First-principles data

RPBE predicts that H2 adsorbed on bare NiAl(110) (coverage 1.08 per nm², intact) has a closest bonding distance of adsorbate H to surface Ni of 1.66 angstrom.